First-principles data

Formula & Symmetry & Case & Functional & Remark & Result \\
\hline
FeNiSi₂Zr & I4̄m2 & - & r2SCAN & - & length of lattice vector a 3.732 Å; cell parameter along the c axis 9.676 Å \\
rock-salt gallium telluride & - & - & PBEsol & - & length of lattice vector a 5.799 Å \\
GeHgS & P3m1 & - & r2SCAN & - & length of lattice vector a 3.464 Å; cell parameter along the c axis 7.622 Å; mass per unit volume 6.399 g/cm³; mean nearest-neighbour distance 2.761 Å; minimum interatomic distance 2.410 Å \\
Al₅Ti₂Zr & I4/mmm & Sn_Al center (next to 8 Al and 4 Zr), 1/25 substitution & r2SCAN & - & length of lattice vector a 4.019 Å; cell parameter along the c axis 16.64 Å; ⟨d⟩ from the doped site to its 12 NNs 2.964 Å; volume change per atom 1.136 % \\
ZrPt3Al2 & P63/mmc & Si substituting for Al, 1 in 12 & r2SCAN & - & length of lattice vector a 4.274 Å; cell parameter along the c axis 12.23 Å; ⟨d⟩ from the doped site to its 7 NNs 2.561 Å; volume change per atom -0.263 % \\
BaLiNb₂O₆ & P4/mmm & - & r2SCAN & - & length of lattice vector a 5.680 Å; cell parameter along the c axis 4.032 Å; mass per unit volume 5.438 g/cm³; mean nearest-neighbour distance 2.176 Å; average nearest-neighbor distance around Li (CN = 12) 2.847 Å \\
RbYS$_2$ & R$\bar{3}$m & K-for-Rb substitution, substituted fraction x = 1/7 & r2SCAN & - & length of lattice vector a 4.063 Å; cell parameter along the c axis 22.84 Å; ⟨d⟩ from the doped site to its 6 NNs 3.288 Å; volume change per atom -0.676 % \\
Au₃Ge₂Sn₂ & C2/m & - & PBEsol & - & length of lattice vector a 11.69 Å; unit-cell parameter b 4.043 Å; cell parameter along the c axis 7.116 Å; mass per unit volume 10.96 g/cm³; mean nearest-neighbour distance 2.634 Å; lattice parameter β (conventional cell) 118.7 deg \\
Ag₂CdGeS₄ & Pmn2₁ & P_S center (site 1 of 3), 1/16 substitution & r2SCAN & - & length of lattice vector a 7.712 Å; unit-cell parameter b 7.136 Å; cell parameter along the c axis 6.671 Å; ⟨d⟩ from the doped site to its 4 NNs 2.409 Å; volume change per atom -0.201 % \\
AgCu₄Ti & F4̄3m & Li_Cu center, 1/16 substitution & r2SCAN & - & length of lattice vector a 6.809 Å; ⟨d⟩ from the doped site to its 6 NNs 2.383 Å; volume change per atom -0.022 % \\
GeSSc₂ & R3̄m & - & r2SCAN & - & length of lattice vector a 3.780 Å; cell parameter along the c axis 18.88 Å; mass per unit volume 4.148 g/cm³; mean nearest-neighbour distance 2.690 Å; minimum interatomic distance 2.689 Å \\
CuGeNi₂O₆ & R3 & - & r2SCAN & doubtful & length of lattice vector a 4.901 Å; cell parameter along the c axis 13.45 Å \\
V7Ni & I4/mmm & Co substituting for Ni, 1 in 4 & r2SCAN & - & length of lattice vector a 4.162 Å; cell parameter along the c axis 11.81 Å; ⟨d⟩ from the doped site to its 8 NNs 2.533 Å; volume change per atom -0.236 % \\
HfTi4C5 & C2/m & - & r2SCAN & - & length of lattice vector a 10.31 Å; unit-cell parameter b 3.112 Å; cell parameter along the c axis 7.617 Å; mass per unit volume 6.714 g/cm³; mean nearest-neighbour distance 2.157 Å; lattice parameter β (conventional cell) 119.5 deg \\
Co₂FePt & P4/mmm & - & PBEsol & - & length of lattice vector a 3.633 Å; cell parameter along the c axis 3.617 Å \\
CdK₂O₂ & Pbcn & Cs_K center, 1/16 substitution & r2SCAN & - & length of lattice vector a 10.07 Å; unit-cell parameter b 6.198 Å; cell parameter along the c axis 6.205 Å; ⟨d⟩ from the doped site to its 4 NNs 2.900 Å; volume change per atom 1.503 % \\
Ca₅Pb₃ & P6₃/mcm & In_Pb center, 1/12 substitution & r2SCAN & - & length of lattice vector a 9.427 Å; cell parameter along the c axis 6.883 Å; ⟨d⟩ from the doped site to its 11 NNs 3.494 Å; volume change per atom 0.020 % \\
CNTa₄ & C2/m & - & r2SCAN & - & length of lattice vector a 11.16 Å; unit-cell parameter b 3.099 Å; cell parameter along the c axis 5.368 Å \\
GaIn₃Se₃Te & Cm & - & rev-vdW-DF2 & - & length of lattice vector a 7.047 Å; unit-cell parameter b 4.070 Å; cell parameter along the c axis 16.90 Å; mass per unit volume 5.388 g/cm³; mean nearest-neighbour distance 2.679 Å; average nearest-neighbor distance around In (CN = 4) 2.728 Å \\
MoO₆W & P4mm & Nb_W center, 1/4 substitution & r2SCAN & - & length of lattice vector a 5.318 Å; cell parameter along the c axis 4.027 Å; ⟨d⟩ from the doped site to its 5 NNs 1.932 Å; volume change per atom 1.187 % \\
Mg₃ScY₂ & P4/mmm & - & r2SCAN & - & length of lattice vector a 3.734 Å; cell parameter along the c axis 11.28 Å; mass per unit volume 3.122 g/cm³; mean nearest-neighbour distance 3.212 Å; minimum interatomic distance 3.142 Å \\
sillimanite (Al₂O₅Si) & - & As_Al center (6-fold site), 1/8 substitution & r2SCAN & - & length of lattice vector a 7.795 Å; unit-cell parameter b 5.859 Å; cell parameter along the c axis 7.586 Å; ⟨d⟩ from the doped site to its 6 NNs 2.103 Å; volume change per atom 4.293 % \\
Ba₂Cl₆Sr & Immm & Sc_Sr center, 1/4 substitution & PBEsol & - & length of lattice vector a 5.016 Å; unit-cell parameter b 7.092 Å; cell parameter along the c axis 14.95 Å; ⟨d⟩ from the doped site to its 8 NNs 2.860 Å; volume change per atom -1.897 % \\
Pt6Ni5Si & C2/m & - & r2SCAN & doubtful: the run may have ended in a false, metastable or unconverged electronic or spin state & length of lattice vector a 3.865 Å; unit-cell parameter b 11.60 Å; cell parameter along the c axis 7.033 Å \\
Si4C & Imm2 & Ga substituting for Si (site 2 of 5), 1 in 40 & r2SCAN & - & length of lattice vector a 3.466 Å; unit-cell parameter b 17.70 Å; cell parameter along the c axis 5.090 Å; ⟨d⟩ from the doped site to its 2 NNs 2.046 Å; volume change per atom 0.146 % \\
MgHf2In3 & Cmmm & - & r2SCAN & - & length of lattice vector a 4.198 Å; unit-cell parameter b 13.66 Å; cell parameter along the c axis 4.458 Å; mass per unit volume 9.424 g/cm³; mean nearest-neighbour distance 3.053 Å; minimum interatomic distance 3.036 Å \\
CdI2-type nickel dioxide & - & Br_O center, 8.33% Br substitution & r²SCAN+D3(BJ) & - & length of lattice vector a 2.814 Å; cell parameter along the c axis 4.789 Å; ⟨d⟩ from the doped site to its 3 NNs 2.441 Å; volume change per atom 12.73 % \\
MnAgIn2Se4 & I-42m & Sb substituting for Se, 1 in 16 & r2SCAN & - & length of lattice vector a 6.206 Å; cell parameter along the c axis 11.87 Å; ⟨d⟩ from the doped site to its 4 NNs 2.724 Å; volume change per atom 0.541 % \\
gadolinium tantalate (GdTaO₄) & P2/c & substitutional vanadium on the Ta site, 1/4 substitution & PBEsol & - & length of lattice vector a 5.105 Å; unit-cell parameter b 5.460 Å; cell parameter along the c axis 5.303 Å; ⟨d⟩ from the doped site to its 6 NNs 1.950 Å; volume change per atom -1.587 % \\
CoSe₂Ti₃Zr₃ & P31m & - & r2SCAN & - & length of lattice vector a 7.155 Å; cell parameter along the c axis 3.508 Å \\
Al₅As₄In₂P₃ & R3m & S_As center (site 3 of 4), 1/12 substitution & r2SCAN & - & length of lattice vector a 4.028 Å; cell parameter along the c axis 69.65 Å; ⟨d⟩ from the doped site to its 4 NNs 2.525 Å; volume change per atom -0.099 % \\
RhRuSi₂Sr & I4̄m2 & - & r2SCAN & - & length of lattice vector a 4.181 Å; cell parameter along the c axis 10.39 Å; mass per unit volume 6.356 g/cm³; mean nearest-neighbour distance 2.558 Å; minimum interatomic distance 2.370 Å \\